GGA-PBE gives ordered AgBr0.5I0.5 (11-20) (R3m) (thickness t = 4.5 Å) an electron affinity χ of 3.4 eV.
GGA-PBE gives diniobium pentoxide (010) (Pmmn) (thickness t = 6.4 Å) an electron affinity χ of 3.9 eV. Experiment gives Nb2O5 (phase not stated) an electron affinity of 4.33 eV.
GGA-PBEsol predicts that ditantalum pentoxide (010) (Cmmm) (thickness t = 13.1 Å) has an electron affinity χ of 5.0 eV. Experiment gives Ta2O5 (phase not stated) an electron affinity of 3.3 eV.
SCAN predicts that lonsdaleite germanium (11-20) (H-passivated thin film, t = 4.0 Å) has an electron affinity χ of 2.6 eV.
GGA-PBEsol predicts that GaVC2 (11-20) (P63mc) (thickness t = 6.6 Å) has an electron affinity χ of 3.9 eV.
PBE+D3(BJ) predicts that a sheet of InGaSe2 has an electron affinity χ of 4.1 eV.
HSE06@PBE predicts that CuPt-ordered GaP0.5As0.5 (11-20) (R3m) (thickness t = 7.8 Å) has an electron affinity χ of 3.8 eV.
r2SCAN+rVV10 gives a 2D slab of ZrSn3S8 (P2/m) (1-layer slab) an electron affinity χ of 5.8 eV.